formula & space group & case & method & remark & result & measured \\
\hline
Rb & I4/mmm, tetragonal & (001) facet, 21.3 Å slab & MS1 & - & work function 2.04 eV & Rb (bcc, Im-3m): work function = 2.2 eV \\
Co$_{2}$NiCu$_{2}$ & I4mm, tetragonal & (110) facet, 3.5 Å slab & MACE-MPA-0 (machine-learned potential) & - & surface energy 1.89 J/m2 & - \\
La$_{2}$PdZn & P2$_{1}$/m, monoclinic & neutral La vacancy ($\mathrm{V_{La}}$) (next to 3 Pd and 4 Zn), relative to the pure elements, supercell of 32 atoms & HSE & doubtful: it includes the strain energy of another functional's geometry & formation energy 2.20 eV & - \\
HgZnSSe & Pm, monoclinic & (010) facet, 10.1 Å slab & GGA-PBEsol & - & electron affinity 4.45 eV & - \\
TaCu$_{2}$Al & P4mm, tetragonal & - & r²SCAN-L & - & density of states within about 0.2 eV of the Fermi level 0.366 states/eV per atom; mean Fermi velocity 5.960 10⁵ m/s & - \\
V$_{5}$Se$_{4}$ & I4/m, tetragonal & Ag incorporated on the vanadium sublattice ($\mathrm{Ag_{V}}$) (12-fold site), 1 in every 15 substituted & GGA-PBEsol & - & density of states within about 0.4 eV of the Fermi level 0.773 states/eV per atom & - \\
MgS & I-43m, cubic & - & HSE & - & theoretical band gap 4.43 eV & - \\
Mn & Cmcm, orthorhombic & (010) facet, 13.7 Å slab & BEEF-vdW & - & work function 4.82 eV & Mn (I-43m): work function = 4 eV \\